Simulation summary

Within DFT-r2SCAN, the (0001) surface of Cr3N2 in R-3c (9.4 Å film) is found to have a work function Φ of 5.64 eV.
Within DFT-HSE06, the (010) surface of Mo3GeSi5 in Imm2, #44 (4.8 Å film) is found to have a work function Φ of 4.88 eV.
The (110) surface of Hf2Nb2CN3 in P2/m, #10 (8.0 Å film) was studied in DFT-r2SCAN, where its work function Φ equals 3.74 eV.
The (10-10) surface of Y2Pt4InGa in P-3m1, #164 (11.5 Å film) was studied in DFT-PBEsol, where its work function Φ equals 3.80 eV.
Within DFT-r2SCAN, the (110) surface of Nb5Mo in P4/mmm, #123 (6.9 Å film) is found to have a work function Φ of 4.61 eV.
The (010) surface of NaO3 in Imm2, #44 (13.5 Å film) was studied in HISS, where its work function Φ equals 6.08 eV.
The (100) surface of Co4Ni8Cu in C2/m (3.9 Å film) was studied in DFT-PBEsol, where its work function Φ equals 4.54 eV.
Within DFT-r2SCAN, a (100) film of Ba2As (about 10 Å thick) is found to have a work function Φ of 2.03 eV.
The (10-10) surface of Mg5Bi in P-62m, #189 (19.2 Å film) was studied in AM05, where its work function Φ equals 2.89 eV.
The (100) surface of TbNi2B2C in I4/mmm (5.2 Å film) was studied in HSE12, where its work function Φ equals 3.76 eV.
Within DFT (LDA), the (10-11) surface of Au3Al2 in R-3m, #166 (10.5 Å film) is found to have a work function Φ of 4.62 eV.
Within DFT-HSE06, the (101) surface of Zr2Co2Sn in P4/mbm (11.9 Å film) is found to have a work function Φ of 3.54 eV.